Calculated properties

Compound, Space group, Method, Calculated energy gap [eV], expt.
lithium metaniobate (LiNbO3), "Pna2_1, No. 33", HSE06, 4.59, "LiNbO3 (trigonal, R3c): band gap = 4.2 eV (single crystal)"
Ca2AgO3, P-1, HSE06, 1.84, -
MnGeO4, "Pmn2_1, No. 31", HSE06, 2.10, -
GeSiO4, "Cmmm, No. 65", HSE06, 5.37, -